## Sr2Pd3AgSb4 [P-4m2]
r²SCAN results
avg. Bader charge (Sr): 1.45 e
avg. Bader charge (Pd): -0.68 e
avg. Bader charge (Ag): -0.22 e
avg. Bader charge (Sb): -0.16 e

## NaCuZrTe2S [C2/m, #12]
r²SCAN results
avg. Bader charge (Na): 0.88 e
avg. Bader charge (Cu): 0.20 e
avg. Bader charge (Zr): 1.90 e
avg. Bader charge (Te): -0.87 e
avg. Bader charge (S): -1.24 e

## C5H8N4O4 [Cc, #9]
r2SCAN+rVV10 results
effective mass of electrons: 4.60 m₀

## Sc-Rh compound ScRh3 [I4/mmm, #139]
r²SCAN results
NN Sc–Rh separation: 2.71 Å
smallest rhodium–rhodium separation d_min: 2.74 Å

## Sc-Mg compound ScMg2 [P6/mmm, #191]
r²SCAN results
remark: metallic, and in good metals electrons carry most of the heat
Pugh ratio (K/G): 1.64
longitudinal wave speed cL: 6.19 km/s
transverse wave speed cT: 3.59 km/s
average speed of sound: 3.98 km/s
ΘD: 415 K
glass limit of κ_lat: 0.91 W/m·K

## Pd-Al compound PdAl3 [P21/m, #11]
r²SCAN results
NN Pd–Al separation: 2.59 Å

## Zr-Cu-Ag-In compound ZrCuAgIn [F-43m, #216]
r²SCAN results
avg. Bader charge (Zr): 1.48 e
avg. Bader charge (Cu): -0.65 e
avg. Bader charge (Ag): -0.84 e
avg. Bader charge (In): 0.00 e

## V-Au-Al compound V2AuAl [P4/mmm, #123]
r²SCAN results
NN Au–Al separation: 2.64 Å
smallest vanadium–vanadium separation d_min: 2.64 Å

## Zr-Zn compound Zr3Zn11 [Immm, #71]
r²SCAN results
real part of the dielectric function at 633 nm: -1.4
dielectric loss factor ε″ at 633 nm wavelength: 18

## CoGe2 (cobalt germanide) [Pnnm, #58]
r²SCAN results
ε2^inter(0.5 eV): 11
ε2^inter(0.75 eV): 10
ε2^inter(1 eV): 13
ε2^inter(1.25 eV): 18
ε2^inter(1.5 eV): 22
ε2^inter(2 eV): 19

## SrSe (strontium selenide) [P63/mmc, #194]
r2SCAN+rVV10 shifted to the HSE06 gap results
absorption threshold for vertical transitions at α = 1 μm⁻¹: 3.78 eV
calculated E_onset − Eg: 0.49 eV
absorption threshold for vertical transitions at α = 10 μm⁻¹: 3.95 eV
direct contribution to the absorption coefficient at 589 nm: 0.00 per μm
ideal PCE at 0.5 μm absorber thickness (direct transitions only): 0.3 %

## Au-Sn compound Au4Sn [C2/m, #12]
HSE06 results
calculated energy gap: 0.00 eV

## Ca2MgRhO6 (calcium magnesium rhodium oxide) [C2/m, #12]
r²SCAN results
net magnetization: 0.00 μ_B/atom

## TlGdP2Se6 [P21]
r2SCAN+rVV10 results
average QTAIM atomic volume of Tl: 29.5 Å³
average QTAIM atomic volume of Gd: 17.8 Å³
average QTAIM atomic volume of P: 14.7 Å³
average QTAIM atomic volume of Se: 30.7 Å³

## CaGaB3O7 [Cmme, #67]
r²SCAN results
electron effective mass along the c axis: 0.60 m₀
electron effective mass along [010]: 0.67 m₀
effective electron mass in the a direction: 0.69 m₀

## HfTaN2 [Pbcm]
r²SCAN results
bulk modulus B0: 312 GPa

## Fe2NbGe (iron niobium germanide) [Fm-3m, #225]
r²SCAN results
ε2^inter(3 eV): 29
ε2^inter(5 eV): 13

## Ta3NbC2As2 [P3m1, #156]
r²SCAN results
resistivity × MFP, worst axis: 13.6 ×10⁻¹⁶ Ω m²

## Eu-Ni-In compound EuNiIn2 [Cmcm, #63]
r²SCAN results
principal EFG component Vzz at the Eu site: 8.44 ×10²¹ V/m²
(Vxx − Vyy)/Vzz at the Eu site: 0.58
magnitude of CQ(Eu): 184 MHz
highest ν_NQR(Eu): 52.3 MHz
principal EFG component Vzz at the Ni site: -2.44 ×10²¹ V/m²
(Vxx − Vyy)/Vzz at the Ni site: 0.60

## Sc-Pd-Zn compound Sc2PdZn16 [R3m, #160]
r²SCAN results
mean atomic volume: 14.9 Å3/atom

## V3CrFe2 [Cmmm]
r²SCAN results
d ln M/d ln V: 2.95
inverse volume compressibility: 104 GPa

## Nb2CoSi2 (niobium cobalt silicide) [Immm, #71]
r²SCAN results
remark: metallic, and in good metals electrons carry most of the heat
electronic part of the thermal conductivity at 300 K derived from the electrical resistivity via the W–F law: 25 W/m·K
Pugh ratio (K/G): 1.57
longitudinal wave speed cL: 7.48 km/s
transverse wave speed cT: 4.39 km/s
average speed of sound: 4.87 km/s
ΘD: 601 K
glass limit of κ_lat: 1.6 W/m·K

## Ir-Pd compound Ir2Pd3 [R-3m, #166]
r²SCAN results
unscreened Drude ħω_p: 6.67 eV
minimum principal-axis bare plasma energy ħω_p,min: 5.45 eV
plasmonic FOM (−Re ε/Im ε) at 633 nm: 1.0
αs (opaque sample): 20 %
light transmittance τv of a 10 nm layer: 15 %
hyperbolic window width: 0.00 eV

## Ba4HfP4 (barium hafnium phosphide) [P-43n, #218]
r2SCAN+rVV10 results
Pugh ratio (K/G): 2.36
longitudinal wave speed cL: 3.83 km/s
transverse wave speed cT: 1.99 km/s
average speed of sound: 2.23 km/s
ΘD: 207 K
glass limit of κ_lat: 0.42 W/m·K